Calculated properties

With DD-PBE0 on HSE06 geometries, we obtain for Y_i in diamond cubic silicon (charge +1, spin 1, about C3v symmetry, nucleus: Si with 4 Si at 2.33 to 2.50 Å and 1 Y at 2.87 Å, 2.87 Å from the atom with the most spin, mean of 3 alike) (remark: the ground state is unsure; the isotropic part lacks core polarization) an A_iso(²⁹Si) of -1.53 MHz and an anisotropic ²⁹Si hyperfine constant b (A∥ = a + 2b) of -4.60 MHz.

Calculations on the B_C–B_C complex in 4H-silicon carbide (space group No. 186) (4H polytype, charge +1, spin 1/2, on the quasi-cubic site of C and the quasi-cubic site of C, about C1 symmetry, nucleus: Si with 3 C at 1.88 to 1.89 Å and 1 B at 1.95 Å, 3.46 Å from the atom with the most spin) with DD-PBE0 on HSE06 geometries (remark: probably depends on the cell's size; the isotropic part lacks core polarization) yield an A_iso(²⁹Si) of 10.7 MHz and an anisotropic ²⁹Si hyperfine constant b (A∥ = a + 2b) of -3.57 MHz.